Calculated properties

TaGeW2Si2 (Amm2) (at 15 GPa) was studied in HSEsol, where its cell volume per atom equals 13.8 Å³/atom.